DFT results

| Compound | Case | Functional | Remark | ¹¹⁵In quadrupole coupling C_Q (eQV_zz/h) [MHz] |
|---|---|---|---|---|
| amorphous form of InGaZnO4 | In atom (bonded to 6 O; 3.78 Å from the defect) at interstitial H (charge -1; as a hydroxyl; nearest metals Ga at 2.4 Å, Ga at 2.5 Å, Zn at 2.8 Å, Ga at 2.9 Å and Ga at 3.1 Å) | HSE06 on r²SCAN geometries | such values missed their lab check, which had only other elements; a learned potential made the glass; metals trap two of the electrons, and in HSE06 such forms are almost never as stable as charge +1 | 263 |